Calculated properties

Mg6AsP3 (Ia-3) by r²SCAN -> density 2.35 g/cm³, energy above competing phases 2 meV/atom, cohesive energy 3.14 eV/atom
Na3Te2I (P63/mmc) by r2SCAN+rVV10 -> net moment 0.00 μB per atom